Computed values

[r²SCAN+rVV10] Al3O3N glass, one Kr atom, at one cell's lowest site, centred 2.1 Å from the nearest atom of the undisturbed glass, closest contact Kr to Al 2.51 Å, at rest (remark: a learned potential made the glass; bonds of the glass change): highest harmonic frequency of the guest (host atoms fixed) = 230 cm-1, 2nd highest harmonic vibrational wavenumber of the guest in the rigid glass = 180 cm-1, 3rd largest harmonic wavenumber of the guest species with the host immobilized = 90 cm-1
[DD-r²SCAN] tetragonal strontium titanate, Cu(Ti) center, net spin 1 μB at charge +2 and 0 μB at charge +1 (remark: depends on the cell's size; may include a distortion of the host itself): ΔQ (+2/+1) = 3.28 amu^½ Å, largest single-atom relaxation between charge states +2 and +1 = 0.25 angstrom
[HSE06-D3(BJ)//r²SCAN+rVV10] MgF2(110), reaction Mg* + 2 F* + 2 CF3COOH(g) → Mg vacancy + Mg(CF3COO)2(g) + 2 HF(g) at a top Mg atom (originally bonded to 5 F), 1.58 nm² cell (remark: r2SCAN+rVV10 missed its lab check on which materials etch): overall energy of reaction per atom etched = 5.00 eV
[r²SCAN-D4/SMD//B3LYP-D4] the aqueous cleavage of the Si-F bond of Si(OH)3-F by water, 2 further explicit waters, in pure water, an alternative to the lowest path found, associative path (remark: this method missed its lab check): activation free energy at 25 °C (largest rise from the reactants or any earlier minimum) = 74.4 kJ/mol